Simulation summary

Formula & Space group & System & Method & Distance from oxygen to the furthest atom in its first coordination sphere [Å] & Mean ε_trans [%] \\
\hline
NaH4N3C3O4 & P-1 & -2% uniaxial strain parallel to [001] & PBE+D3(BJ) & 1.258 & 0.847 \\